With MS2, we obtain for Sc4Sb3AsO12 (space group R3m) (remark: doubtful: it includes the strain energy of another functional's geometry) a ScAsO3–ScSbO3 mixing energy (R3m endmembers as reference) of 2.155 meV/atom.